Simulation summary

FeCo<sub>4</sub>Pt<sub>5</sub> in #47, (110) surface plane, 4.3-Å-thick slab
functional: PBEsol
electronic density of states near the Fermi level (within about 0.2 eV): 1.199 states/eV per atom
highest spin magnetic moment among all atomic sites: 3.128 μB